Computed values

| Formula | Space group | Case | Method | Remark | Result |
|---|---|---|---|---|---|
| MgGdSc2Pt2 | C2/m | - | DFT-PBEsol | - | magnetic moment 1.2 μB/atom |
| KBa2AgBr6 | R3 | - | DFT-PBEsol | - | bulk modulus 19 GPa |
| W2Ti2GeSi7 | P4mm | - | HSEsol | - | density of states within about 0.4 eV of the Fermi level 0.254 states/eV per atom |
| SrAlSnH | P3m1 | - | DFT-HSE06 | - | calculated band gap 1.1 eV |
| MgCaTe2 | P4/mmm | - | r2SCAN-L | - | volume 29 Å³/atom |
| Ga5B3Sb8 | R3m | - | PET-MAD-S 1.6 (machine-learned potential) | without LO-TO splitting | highest zone-center phonon 541 cm-1 |
| Hg3In3As2PSe3 | Cm | biaxially strained by +1.5% in the (010) plane | HISS+SOC | - | volume 28 Å³/atom |
| GeHfO3 | R3m | - | PET-OMAD-S (machine-learned potential) | - | volume 14 Å³/atom |
| TlBiTe2 | R3m | - | BEEF-vdW | - | lowest optical phonon at the zone centre (negative if imaginary) 33.23 cm⁻¹ |
| SbPO5 | P4/nmm | - | DFT-HSE06 | - | calculated band gap 3.5 eV |
| Rb2AgF3 | Immm | - | DFT-PBEsol | - | volume 19 Å³/atom |
| LaCuIrP2 | I-4m2 | - | DFT-PBEsol | - | resistivity at 300 K 75 μΩ cm |
| TiNbRu3Ag | Amm2 | - | DFT-HSE06 | - | volume 15 Å³/atom |
| CdSnS2 | P63mc | - | MS2 | doubtful: it includes the strain energy of another functional's geometry | formation energy -0.4 eV/atom |
| In4Al2N5Sb | P3m1 | - | rev-vdW-DF2 | doubtful | density of states within about 0.4 eV of the Fermi level 0.134 states/eV per atom |
| Ta2Ru3Al | Cmmm | - | DFT-r2SCAN | - | resistivity at 300 K 77 μΩ cm |